Calculated properties

RPBE run on Cr2PCl (space group R3m, rhombohedral) finished: magnetization M = 2.00 μB per atom
HSEsol run on CaMn2Sb2 (space group P-3m1, trigonal), at 2 gigapascals finished: magnetization M = 0.00 μB per atom
r2SCAN meta-GGA run on Cu2CrP2O8 (space group P-1) finished: magnetization M = 0.00 μB per atom
PBE+U run on PbFe2SnO6 (space group R3, rhombohedral) finished: magnetization M = 0.00 μB per atom